When the Sn-Ta pair (Sn_Hf–Ta_Hf) in monoclinic HfO2 is calculated with HSE06 (remark: shallow levels aren't counted), the highest stable charge state is 1 e.